SnO2:W (P42/mnm, 6.25% of the Sn sublattice, [W] = 1.7×10²¹ cm⁻³), neutral dopants on a regular lattice, r2SCAN cell of the dopant-free crystal, SOC off | LAK on r²SCAN geometries (remark: not checked against measurements; dopant states pin the Fermi level, so the carrier count is an estimate) | mean energy of the minority-spin W d level in the conduction band (above the valence band edge): 4.88 eV | bottom of the minority-spin W d level in the conduction band (above the valence band edge): 4.35 eV | top of the minority-spin W d level in the conduction band (above the valence band edge): 5.55 eV | occupied fraction of the W d-derived minority-spin level inside the conduction band: 0.0 % | share on W of the minority-spin W d level in the conduction band: 60 %
SnO2 (space group P42/mnm) with 3.12% of the Sn atoms replaced by W (8.6×10²⁰ cm⁻³), neutral dopants on a regular lattice, r2SCAN cell of the dopant-free crystal, SOC off | DFT-r2SCAN (remark: not checked against measurements) | mean energy of the minority-spin W d level in the conduction band (above the valence band edge): 3.57 eV | bottom of the minority-spin W d level in the conduction band (above the valence band edge): 3.27 eV | top of the minority-spin W d level in the conduction band (above the valence band edge): 3.89 eV | occupied fraction of the W d-derived minority-spin level inside the conduction band: 0.0 % | share on W of the minority-spin W d level in the conduction band: 63 %